Q: What does MACE-MPA-0 (machine-learned potential) give for cubic ZnMn2Se4 [Fd-3m] ((001)-plane biaxial strain: -1.2%)?
A: The volume is 22 Å^3/atom.

Q: What does PET-OMat-S+D3(BJ) (machine-learned potential) give for tetragonal In2GaSb3 [I-4m2]?
A: The volume is 33 Å^3/atom.